Computed values

formula & symmetry & theory & volume [Å³ per atom] \\
\hline
Ga₈NP₇ & P4̄m2 & GFN1-xTB (tight binding) & 21.3 \\